Computed values

## CaPtSn (10-10) in P-62m, 6.4 Å film
HSE12s results
computed E_g: 0.0 eV

## ZrCr6Ge6 (10-11) in P6/mmm, 11.5 Å film
HSE06 results
computed E_g: 0.0 eV